Formula; Functional; E_pin(p-type) − E_VBM [eV]; n-type pinning energy below the CBM [eV]
sphalerite ZnTe; the study of doping limits (r2SCAN, against HSE06's band edges); -0.57; 0.37